DFT results

At the r2SCAN+rVV10 level, Se₂Te [C2/m, monoclinic] shows an exfoliation energy normalised by in-plane area of 15.2 meV/Å^2, an E_exf per atom of 101 meV atom⁻¹ and an interlayer binding energy for an energetically more favourable stacking of 19.1 meV/Å^2.

At the r2SCAN+rVV10 level, MnRuSe₂ [P4̄m2, tetragonal] shows an exfoliation energy normalised by in-plane area of 25.2 meV/Å^2, an E_exf per atom of 92 meV atom⁻¹, a Fermi-level DOS of the isolated layer of 0.38 per eV per atom, a monolayer work function of 4.47 eV and a single-layer total magnetization of 1.97 μB per formula unit.

According to r2SCAN+rVV10, Y2CBr2 [P-3m1] has an exfoliation energy normalised by in-plane area of 14.8 meV/Å^2, an E_exf per atom of 36 meV atom⁻¹, an interlayer binding energy for an energetically more favourable stacking of 15.0 meV/Å^2 and an ionization potential of the 2D sheet of 5.88 eV.

At the r2SCAN+rVV10 level, Ba₃Bi₂S₄Te₂ [R3̄m, rhombohedral] shows an exfoliation energy normalised by in-plane area of 18.0 meV/Å^2, an E_exf per atom of 28 meV atom⁻¹ and an ionization potential of the 2D sheet of 6.13 eV.

At the r2SCAN+rVV10 level, Ba2PdGe [R3m] shows an exfoliation energy normalised by in-plane area of 28.6 meV/Å^2, an E_exf per atom of 125 meV atom⁻¹, a monolayer work function of 2.54 eV, a layer thickness between outermost atomic planes of 3.96 angstrom and a relaxation strain of the exfoliated layer of 1.8 %.

At the r2SCAN+rVV10 level, Br₄HgPb [C2/m, monoclinic] shows an exfoliation energy normalised by in-plane area of 11.6 meV/Å^2, an E_exf per atom of 60 meV atom⁻¹ and an interlayer binding energy for an energetically more favourable stacking of 12.1 meV/Å^2.

According to r2SCAN+U+rVV10, ordered TiI₀.₅Br₁.₅ [Pmn2₁, orthorhombic] has an exfoliation energy normalised by in-plane area of 11.9 meV/Å^2, an E_exf per atom of 54 meV atom⁻¹ and a vacuum level difference between the two sides of the monolayer of 0.04 eV.

According to r2SCAN+rVV10, GeHfS₄ [Cmc2₁, orthorhombic] has an exfoliation energy normalised by in-plane area of 20.6 meV/Å^2, an E_exf per atom of 62 meV atom⁻¹ and an ionization potential of the 2D sheet of 5.64 eV.

According to r2SCAN+rVV10, Pt₃S₁₆Ta₄ [C2/m, monoclinic] has an exfoliation energy normalised by in-plane area of 22.4 meV/Å^2, an E_exf per atom of 74 meV atom⁻¹, a Fermi-level DOS of the isolated layer of 0.13 per eV per atom, a valence–conduction band overlap in the monolayer of 0.14 eV and a monolayer work function of 5.66 eV.

According to r2SCAN+rVV10, C₁₄H₁₂CdN₈S₂ [P1̄, triclinic] has an exfoliation energy normalised by in-plane area of 13.4 meV/Å^2, an E_exf per atom of 22 meV atom⁻¹, an ionization potential of the 2D sheet of 5.92 eV, an electron affinity of the monolayer of 3.82 eV and a layer thickness between outermost atomic planes of 7.04 angstrom.

At the r2SCAN+rVV10 level, Co₂SbTe₂ [P6₃/mmc, hexagonal] shows an exfoliation energy normalised by in-plane area of 35.0 meV/Å^2, an E_exf per atom of 87 meV atom⁻¹, a Fermi-level DOS of the isolated layer of 0.49 per eV per atom, a monolayer work function of 5.01 eV and a layer thickness between outermost atomic planes of 5.34 angstrom.

At the r2SCAN+rVV10 level, H₂LuNO₅ [P2₁, monoclinic] shows an exfoliation energy normalised by in-plane area of 46.6 meV/Å^2, an E_exf per atom of 56 meV atom⁻¹, an ionization potential of the 2D sheet of 8.62 eV and an electron affinity of the monolayer of 4.24 eV.